Simulation summary

Compound & Symmetry & Method & Maximum atomic magnetic moment μ$_{max}$ [Bohr magnetons] & Volume magnetization μ$_{0M}$ [T] & Magnitude of the spin polarization at the Fermi level [%] & E(lowest non-FM order) − E(FM) [meV per magnetic atom] \\
\hline
NpCdSn2 & P4/mmm & r2SCAN meta-GGA & 3.83 & 0.00 & 0.0 & -85.2 \\